First-principles data

Q: What does r2SCAN+rVV10 give for CoN2Se2 (C2/m, #12)?
A: The Co 3d orbital occupancy per atom is 7.7, the mean energy of the filled cobalt 3d states measured from the Fermi level is -1.66 eV, the N 2p orbital occupancy per atom is 3.0, the mean energy of the filled nitrogen 2p states measured from the Fermi level is -6.68 eV, the Se 4p orbital occupancy per atom is 4.2 and the mean energy of the filled selenium 4p states measured from the Fermi level is -3.07 eV.

Task: estimate the r2SCAN meta-GGA result for HfZr4C4 (I4/m).
Answer: Hf 5d orbital occupancy per atom 2.7, Zr 4d orbital occupancy per atom 2.8, C 2p orbital occupancy per atom 3.3 and mean energy of the filled carbon 2p states measured from the Fermi level -2.93 eV

Task: estimate the r2SCAN meta-GGA result for InNi4Yb7Ge12 (P4/m, #83).
Answer: Ge 4p orbital occupancy per atom 2.7 and mean energy of the filled germanium 4p states measured from the Fermi level -3.08 eV

Task: estimate the r2SCAN meta-GGA result for InRh4TiMg2 (P4/mmm, #123).
Answer: In 5p orbital occupancy per atom 2.5 and mean energy of the filled indium 5p states measured from the Fermi level -3.39 eV

Task: estimate the r2SCAN meta-GGA result for GaCuLa (C2/m, #12).
Answer: La 5d orbital occupancy per atom 2.3, mean energy of the filled lanthanum 5d states measured from the Fermi level -2.12 eV, La 4f orbital occupancy per atom 0.2, mean energy of the filled lanthanum 4f states measured from the Fermi level -1.47 eV, Cu 3d orbital occupancy per atom 9.7 and mean energy of the filled copper 3d states measured from the Fermi level -2.97 eV

Task: estimate the r2SCAN+rVV10 result for Bi5Ba4As2 (P2/m, #10).
Answer: Ba 5p orbital occupancy per atom 6.0, mean energy of the filled barium 5p states measured from the Fermi level -13.90 eV, Bi 6s orbital occupancy per atom 1.9, mean energy of the filled bismuth 6s states measured from the Fermi level -10.56 eV, Bi 6p orbital occupancy per atom 3.8 and mean energy of the filled bismuth 6p states measured from the Fermi level -2.10 eV

Q: What does r2SCAN+rVV10 give for C2H4N8O6 (P-1)?
A: The N 2p orbital occupancy per atom is 2.9 and the band center ε_2p − E_VBM of occupied N states is -4.67 eV.

Q: What does r2SCAN meta-GGA give for AlAu2AgSr (I-4m2, #119)?
A: The Ag 4d orbital occupancy per atom is 9.8, the mean energy of the filled silver 4d states measured from the Fermi level is -4.90 eV, the Au 5d orbital occupancy per atom is 9.7, the mean energy of the filled gold 5d states measured from the Fermi level is -4.86 eV, the Al 3p orbital occupancy per atom is 2.5 and the mean energy of the filled aluminum 3p states measured from the Fermi level is -3.15 eV.